{"formula": "In(CH3)3 + CH3CH(CH3)OH → In(CH3CH(CH3)O)(CH3)2 + CH4 (protonolysis, gas phase)", "xc": "ωB97M-V//ωB97X-D3(BJ)", "enthalpy of reaction at 298 K [kJ/mol]": -71.1, "ΔG of reaction at 100 °C and 1 bar [kJ/mol]": -54.7, "ΔG of reaction at 200 °C and 1 bar [kJ/mol]": -49.7, "ΔG of reaction at 300 °C and 1 bar [kJ/mol]": -44.6, "ΔG of reaction at 400 °C and 1 bar [kJ/mol]": -39.3}
{"formula": "gas-phase ligand exchange Ti(N(CH3)2)3Cp + Al(CH3)3 → Ti(N(CH3)2)2(CH3)Cp + Al(N(CH3)2)(CH3)2", "xc": "r²SCAN-D4//ωB97X-D3(BJ)", "remark": "not checked against measurements", "enthalpy of reaction at 298 K [kJ/mol]": -0.2}
{"formula": "gas-phase ligand exchange between MoOF4 and TiCl4 to form MoOClF3 and TiCl3F", "xc": "PBE0-D3(BJ)//ωB97X-D3(BJ)", "remark": "not checked against measurements", "enthalpy of reaction at 298 K [kJ/mol]": -6.2}
{"formula": "the gas-phase protolysis Ta(CH3)3Cl2 + CH3CH2OH → Ta(CH3CH2O)(CH3)3Cl + HCl", "xc": "r²SCAN-D4//ωB97X-D3(BJ)", "remark": "the same calculation in ωB97M-V missed its lab check on transition metals' reaction enthalpies", "enthalpy of reaction at 298 K [kJ/mol]": -16.8}